Simulation summary

* amorphous Ga-Zn oxide (Ga:Zn = 5:1), Ga atom (with a share of the trapped electrons; neighbours O at 1.89, 1.89 and 1.91 Å; nearest metal Ga at 2.41 Å; 1.41 Å from the defect) at an O vacancy (charge 0; the missing O was bonded to 3 Ga and 1 Zn; nearest metals Ga at 1.4 Å, Ga at 1.8 Å, Zn at 2.6 Å, Ga at 2.8 Å and Ga at 3.5 Å): r2SCAN (remark: not checked against measurements; a learned potential made the glass; includes a lasting rearrangement of the glass; with the core hole its sign may differ) Ga 1s binding energy shift in the initial-state approximation, relative to the Ga mean in the pristine film -0.14 eV, initial-state chemical shift of the Ga 1s XPS binding energy from the same atom's defect-free value -0.13 eV
* amorphous Ga-Zn mixed oxide with a molar Ga-to-Zn ratio of 1:1, Ga atom (bonded to 5 O; 3.27 Å from the defect) at an O vacancy holding one H (charge +1; as H on metal; the missing O was bonded to 1 Ga and 3 Zn; nearest metals Zn at 2.0 Å, Zn at 2.0 Å, Ga at 2.1 Å, Zn at 2.1 Å and Ga at 3.2 Å): r2SCAN (remark: not checked against measurements; a learned potential made the glass; without the cell's charged background, about 0.2 eV higher per unit of positive charge; with the core hole its sign may differ) Ga 1s binding energy shift in the initial-state approximation, relative to the Ga mean in the pristine film -0.09 eV, initial-state chemical shift of the Ga 1s XPS binding energy from the same atom's defect-free value 0.01 eV
* amorphous In-Ga-Zn oxide (In:Ga:Zn = 1:4:1), Ga atom (bonded to 5 O; 3.44 Å from the defect) at an O vacancy (charge 0; the missing O was bonded to 1 In, 1 Ga and 1 Zn; nearest metals In at 2.3 Å, Zn at 2.3 Å, Ga at 2.6 Å, Ga at 2.6 Å and Zn at 3.2 Å): r2SCAN (remark: not checked against measurements; a learned potential made the glass; it may ionize in a larger cell; includes a lasting rearrangement of the glass; with the core hole its sign may differ) Ga 1s binding energy shift in the initial-state approximation, relative to the Ga mean in the pristine film -0.17 eV, initial-state chemical shift of the Ga 1s XPS binding energy from the same atom's defect-free value -0.10 eV
* amorphous Ga-Zn mixed oxide with a molar Ga-to-Zn ratio of 2:1, Ga atom (bonded to 4 O; 3.27 Å from the defect) at an O vacancy (charge +2; the missing O was bonded to 3 Ga; nearest metals Ga at 2.5 Å, Ga at 3.3 Å, Zn at 3.3 Å, Zn at 3.4 Å and Ga at 3.5 Å): r2SCAN (remark: not checked against measurements; a learned potential made the glass; includes a lasting rearrangement of the glass; without the cell's charged background, about 0.2 eV higher per unit of positive charge; with the core hole its sign may differ) Ga 1s binding energy shift in the initial-state approximation, relative to the Ga mean in the pristine film 0.82 eV, initial-state chemical shift of the Ga 1s XPS binding energy from the same atom's defect-free value 0.47 eV
* amorphous In-Ga mixed oxide with a molar In-to-Ga ratio of 1:5, Ga atom (neighbours O at 1.80, 1.85 and 1.86 Å; H at 1.68 Å; nearest metal Ga at 3.08 Å; 1.68 Å from the defect) at an O vacancy holding two H (charge 0; as two H on metals; the missing O was bonded to 3 Ga; nearest metals Ga at 1.9 Å, Ga at 2.0 Å, Ga at 2.1 Å, Ga at 3.7 Å and Ga at 3.9 Å): r2SCAN (remark: not checked against measurements; a learned potential made the glass; with the core hole its sign may differ) Ga 1s binding energy shift in the initial-state approximation, relative to the Ga mean in the pristine film 0.53 eV, initial-state chemical shift of the Ga 1s XPS binding energy from the same atom's defect-free value 0.46 eV
* amorphous In-Ga mixed oxide with a molar In-to-Ga ratio of 1:1, Ga atom (bonded to 4 O; 2.62 Å from the defect) at interstitial H (charge -1; as a hydroxyl; nearest metals Ga at 2.3 Å, Ga at 2.5 Å, In at 2.6 Å, Ga at 2.6 Å and In at 2.9 Å): r2SCAN (remark: not checked against measurements; a learned potential made the glass; metals trap two of the electrons, and in HSE06 such forms are almost never as stable as charge +1; includes a lasting rearrangement of the glass; without the cell's charged background, about 0.2 eV higher per unit of positive charge; with the core hole its sign may differ) Ga 1s binding energy shift in the initial-state approximation, relative to the Ga mean in the pristine film 0.20 eV, initial-state chemical shift of the Ga 1s XPS binding energy from the same atom's defect-free value 0.20 eV
* amorphous Ga2O3, Ga atom (bonded to 5 O; 2.88 Å from the defect) at interstitial H (charge -1; as a hydroxyl; nearest metals Ga at 2.5 Å, Ga at 2.5 Å, Ga at 2.7 Å, Ga at 2.9 Å and Ga at 3.1 Å): r2SCAN (remark: not checked against measurements; a learned potential made the glass; metals trap two of the electrons; without the cell's charged background, about 0.2 eV higher per unit of positive charge; with the core hole its sign may differ) Ga 1s binding energy shift in the initial-state approximation, relative to the Ga mean in the pristine film 0.13 eV, initial-state chemical shift of the Ga 1s XPS binding energy from the same atom's defect-free value 0.09 eV
* amorphous InGaZnO4 (cooled at 3 K/ps), Ga atom (bonded to 4 O; 2.74 Å from the defect) at an O vacancy (charge +2; the missing O was bonded to 3 Ga; nearest metals Ga at 1.6 Å, Ga at 2.1 Å, Ga at 2.7 Å, Ga at 2.7 Å and In at 3.2 Å): r2SCAN (remark: not checked against measurements; a learned potential made the glass; includes a lasting rearrangement of the glass; without the cell's charged background, about 0.2 eV higher per unit of positive charge; with the core hole its sign may differ) Ga 1s binding energy shift in the initial-state approximation, relative to the Ga mean in the pristine film 0.12 eV, initial-state chemical shift of the Ga 1s XPS binding energy from the same atom's defect-free value 0.06 eV